Calculated properties

## InGaZnO4 (P2/m), Fe on Ga's site, Ga and Zn ordered in rows, charge +1, spin 2, about Cs symmetry, nucleus: O with 1 Fe at 1.81 Å and 3 In at 2.33 to 2.34 Å, 1.81 Å from the atom with the most spin
DD-PBE0 on HSE06 geometries results
isotropic ¹⁷O hyperfine constant A_iso: -4.79 MHz
anisotropic ¹⁷O hyperfine coupling constant b (A∥ = a + 2b): 6.10 MHz
¹⁷O quadrupolar coupling constant CQ: -6.08 MHz
net unpaired spin inside the atomic Voronoi polyhedron: -0.004 electrons

## amorphous SiO2 with a surface F coverage of 4.1 nm⁻², etch step (*O)2SiF2 + CH3F(g) → (*O)SiF3 + *OCH3 (CH3F breaking the Si-O back bond), at the Si that starts bonded to F at 1.56, F at 1.58, O at 1.60 and O at 1.61 Å, whose 1.61 Å bond breaks, 1.45 nm² cell
r2SCAN+rVV10 results
remark: one patch of a glass that a learned potential made; one site of one small amorphous model; the surface is metastable, as it has a lower form
Si-F distance at the transition state (a bond that the reaction forms): 1.76 Å
O-C distance at the transition state (a bond that the reaction forms): 2.21 Å
scissile F–C bond length in the transition structure: 2.05 angstrom
scissile Si–O bond length in the transition structure: 1.71 angstrom
transition-state imaginary frequency ν‡ (lower limit): 446 cm^-1